Computed values

compound	space group	theory	result
MgCd4ZnTe6	P3m1	GGA-PBEsol	direction-averaged hole mass mh (harmonic mean) 0.209 mₑ; modulus of rigidity (Hill average) 14.05 GPa; E_VRH 37.84 GPa; elastic constant C11 60.24 GPa; elastic constant C12 33.10 GPa
Mg2Pb2SnS5	R3m	optB86b-vdW	direction-averaged hole mass mh (harmonic mean) 0.297 mₑ
CaMgSi	F-43m	r²SCAN	direction-averaged hole mass mh (harmonic mean) 1.054 mₑ
YAsO2S	P3m1	r2SCAN+rVV10	direction-averaged hole mass mh (harmonic mean) 0.669 mₑ